Computed values

crystal & space group & case & functional & remark & result \\
\hline
zinc blende gallium monoarsenide & F4̄3m, No. 216 & (Zn_Ga + V_As) complex, net spin 0 μB at charge +2 and 1 μB at charge +1 & HISS & one charge is never the lowest (negative U); this method missed its lab check & trap level Et − Ev (2+/1+) 0.71 eV; trap depth Ec − Et (2+/1+) 1.01 eV \\
diamond cubic Si & Fd-3m & Sn on Si's site next to interstitial N, net spin 0 μB at charge +1 and 1 μB at charge 0 & DFT-HSE06 & - & trap level Et − Ev (1+/0) 0.62 eV; trap depth Ec − Et (1+/0) 0.52 eV \\
ordered AlSb₀.₇₅As₀.₂₅ & P4̄3m, No. 215 & Ta_Al defect, an ordered alloy & r2SCAN+rVV10 with HSE06 band edges & spin-orbit coupling matters here, and is left out; less sure for a partly filled d or f shell & trap level Et − Ev (1+/0) 0.56 eV; trap depth Ec − Et (1+/0) 0.86 eV \\
silicon carbodiimide nitride (Si₂CN₄) & Aea2, No. 41 & Mg_C defect & DFT-HSE06 & a charge may not be stable; the carriers may be the host's own; the host's gap may be too narrow & trap level Et − Ev (4+/3+) 0.20 eV; trap depth Ec − Et (4+/3+) 5.58 eV \\
interstitial Ag in amorphous ZrSiO₄ & - & mean over cells' lowest sites & r2SCAN+rVV10 on r2SCAN geometries & not checked against measurements; a learned potential made the glass; a charge between them is left out, as it didn't stay on the guest & trap level Et − Ev (1+/1-) 3.68 eV \\
MgZnSe2 & P-4m2 & Be on Zn's site, an ordered alloy & DD-RSH-CAM & a charge may not be stable & trap level Et − Ev (2+/0) 0.23 eV; trap depth Ec − Et (2+/0) 3.52 eV \\
A-type lanthanum sesquioxide & - & Sb_La defect, net spin 1 μB at charge -1 and 0 μB at charge -2, in a metastable form at charge -1 & DFT-HSE06 & one charge is never the lowest (negative U) & trap level Et − Ev (1-/2-) 3.20 eV; trap depth Ec − Et (1-/2-) 2.04 eV \\
wurtzite gallium mononitride & - & (Mg_Ga + V_Ga) complex, net spin 2 μB at charge 0 and 3 μB at charge -1, in a metastable form at charge 0 & DD-r2SCAN & may be a broken-symmetry spin state; the spin is unsure & trap level Et − Ev (0/1-) 1.38 eV; trap depth Ec − Et (0/1-) 2.31 eV \\
interstitial Ni in amorphous WO₃ & - & mean over cells' lowest sites & HSE06 on r2SCAN geometries & not checked against measurements; a learned potential made the glass; charge or spin leaves the guest in some cells; this method may prefer other sites & trap level Et − Ev (3+/2+) 0.75 eV \\
zinc blende Si₀.₅Ge₀.₅ & - & (V_Ge + Oᵢ) complex, an ordered alloy, net spin 0 μB at charge 0 and 1 μB at charge -1, in a metastable form at charge -1 & DD-r2SCAN & - & trap level Et − Ev (0/1-) 0.58 eV; trap depth Ec − Et (0/1-) 0.52 eV \\
monoclinic zirconium(IV) oxide & - & (Ga_Zr + Ge_Zr) complex, in its lowest form at each charge & DFT-r2SCAN & its two charges lie on unlike sites or axes; not checked against measurements & trap level Et − Ev (1-/3-) 3.19 eV; ∂(ε(-1/-3) − E_VBM)/∂P 42 meV/GPa; linear pressure coefficient of E_CBM − ε(-1/-3) -41 meV/GPa \\
sinoite (disilicon dinitride oxide) & - & (N_O + Hᵢ) complex, in its lowest form at each charge & DFT-HSE06 & not checked against measurements & trap level Et − Ev (1+/0) 0.02 eV; ∂(ε(+1/0) − E_VBM)/∂P 9 meV/GPa; linear pressure coefficient of E_CBM − ε(+1/0) 49 meV/GPa \\
wurtzite ZnO & P63mc & N on O's site next to S on O's site, in its lowest form at each charge & DD-r2SCAN & its two charges lie on unlike sites or axes; not checked against measurements & trap level Et − Ev (0/1-) 2.20 eV; ∂(ε(0/-1) − E_VBM)/∂P -2 meV/GPa; linear pressure coefficient of E_CBM − ε(0/-1) 17 meV/GPa \\
trigonal lithium metaniobate & - & Ptᵢ defect & r2SCAN with HSE06 band edges & a lower state may be missing; spin-orbit coupling matters here, and is left out; less sure for a partly filled d or f shell; the host's gap is unsure; the guest may have taken a host atom's site & trap level Et − Ev (2+/0) 3.28 eV; trap depth Ec − Et (2+/0) 1.75 eV; trap level Et − Ev (0/2-) 4.30 eV; trap depth Ec − Et (0/2-) 0.73 eV \\
ordered In₀.₅Al₀.₅P & P4̄m2, No. 115 & Rh_Al defect & G0W0 from r2SCAN + r2SCAN relaxation energies & less sure for a partly filled d or f shell; a lower state may be missing; not converged with the cell's size; not checked against measurements & trap level Et − Ev (1+/0) 0.67 eV; trap level Et − Ev (0/1-) 1.26 eV \\
trigonal yttrium oxide fluoride & - & Pdᵢ defect & r2SCAN with HSE06 band edges & a lower state may be missing; less sure for a partly filled d or f shell; an unsure finite-size correction; the host's gap may be too narrow & trap level Et − Ev (3+/2+) 1.43 eV; trap depth Ec − Et (3+/2+) 5.21 eV \\
rhombohedral dibismuth triselenide & R3̄m, No. 166 & Mo_Bi defect & r2SCAN+rVV10 with HSE06 band edges & spin-orbit coupling matters here, and is left out; less sure for a partly filled d or f shell; a charge may not be stable; this method missed its lab check & trap level Et − Ev (3+/2+) 0.08 eV; trap depth Ec − Et (3+/2+) 0.72 eV; trap level Et − Ev (2+/1+) 0.10 eV; trap depth Ec − Et (2+/1+) 0.71 eV; trap level Et − Ev (1+/0) 0.22 eV; trap depth Ec − Et (1+/0) 0.59 eV \\
2H-aluminium nitride & - & (B_Al + V_N) complex, net spin 1 μB at charge 0 and 0 μB at charge -1 & DD-r2SCAN & - & trap level Et − Ev (0/1-) 5.28 eV; trap depth Ec − Et (0/1-) 1.37 eV \\
beta-Ga2O3 & C2/m & Li on Ga's site next to interstitial H, on the Ga site with 4 O neighbours at a mean 1.84 Å, net spin 1 μB at charge 0 and 0 μB at charge -1 & DFT-r2SCAN & this method missed its lab check & trap level Et − Ev (0/1-) 0.60 eV; trap depth Ec − Et (0/1-) 2.43 eV \\
BN & F-43m & Mn on B's site, net spin 1 μB at charge +1 and 2 μB at charge 0, in a metastable form at charge 0 & DFT-r2SCAN & a lower electronic state was found; this method missed its lab check & trap level Et − Ev (1+/0) 2.07 eV; trap depth Ec − Et (1+/0) 2.93 eV \\
zirconium(IV) silicate (ZrSiO₄) & I4₁/amd, No. 141 & Au_Zr defect & DD-RSH-CAM & spin-orbit coupling matters here, and is left out; less sure for a partly filled d or f shell; the carriers may be the host's own; a charge may not be stable & trap level Et − Ev (3+/2+) 0.85 eV; trap depth Ec − Et (3+/2+) 7.15 eV \\
cubic Sc2O3 & Ia-3 & Al on Sc's site next to a vacancy of O, in its lowest form at each charge & DD-r2SCAN & its two charges lie on unlike sites or axes; not checked against measurements & trap level Et − Ev (2+/1+) 4.27 eV; ∂(ε(+2/+1) − E_VBM)/∂P -12 meV/GPa; linear pressure coefficient of E_CBM − ε(+2/+1) 21 meV/GPa \\
MgZn3Se4 & P-43m & interstitial As, an ordered alloy & DFT-HSE06 & a lower state may be missing; the host's gap may be too narrow; this method missed its lab check & trap level Et − Ev (1+/1-) 1.76 eV; trap depth Ec − Et (1+/1-) 0.88 eV \\
ordered Ga₀.₁₂₅Al₀.₈₇₅N & Cm, No. 8 & C_Al defect, an ordered alloy, on the 4b site with 4 N neighbours at a mean 1.89 Å & DD-RSH-CAM & this method missed its lab check & trap level Et − Ev (1-/3-) 5.51 eV; trap depth Ec − Et (1-/3-) 0.48 eV \\